Computed values

| Compound | Method | Remark | log10 of the desorption rate constant in s⁻¹ at 200 °C | log10 of the desorption rate constant in s⁻¹ at 300 °C | log10 of the desorption rate constant in s⁻¹ at 400 °C |
|---|---|---|---|---|---|
| CH2CCHC(CH2)OH adsorbed on Mo(111) | detailed balance with unit sticking on RPBE//rev-vdW-DF2 | the same calculation in rev-vdW-DF2 missed its lab check on binding energies | -4.2 | -0.1 | 2.9 |